Calculated properties

Calculations on a Zn atom (neighbours O at 1.97, 1.99, 2.17 and 2.24 Å; H at 1.68 Å; nearest metal Zn at 2.83 Å; 1.68 Å from the defect) at interstitial H (charge -1; as H on metal; nearest metals Zn at 1.7 Å, In at 1.8 Å, Zn at 2.7 Å, Zn at 2.8 Å and Zn at 2.8 Å) in amorphous In-Zn-O with In:Zn = 1:1 with r2SCAN ΔSCF (remark: not checked against measurements; a learned potential made the glass; usually not the lowest form at this charge; without the cell's charged background, about 0.2 eV higher per unit of positive charge) yield a Zn 2p chemical shift in binding energy, referenced to the average of all Zn sites in the defect-free film of 0.12 eV.